Computed values

| Compound | System | Theory | Remark | Principal ²⁷Al hyperfine value (smallest in size) [MHz] | Principal ²⁷Al hyperfine value (middle in size) [MHz] | Principal ²⁷Al hyperfine value (largest in size) [MHz] |
|---|---|---|---|---|---|---|
| w-AlN | zirconium-for-aluminum substitution (ZrAl), charge 0, spin 1/2, about Cs symmetry, nucleus: Al with 4 N at 1.87 to 1.91 Å, 3.3 Å from the atom with the most spin | HSE06 | the isotropic part lacks core polarization | 16.7 | 17.3 | 21.6 |